When CsRbK2Cd4As4 (C2/m) is calculated with optB86b-vdW (remark: doubtful: it includes the strain energy of another functional's geometry), the energy of mixing from RbKCd2As2 and CsKCd2As2 in the P-3m1 structure is 2.674 meV/atom.